Calculated properties

[r²SCAN] triclinic CeHf7O16 (No. 1): largest linear electro-optic coefficient = 6.67 pm/V, maximum electro-optic figure of merit n³r = 73.3 pm/V, maximum electro-optic figure of merit n³r/ε (ε along the field) = 2.82 pm/V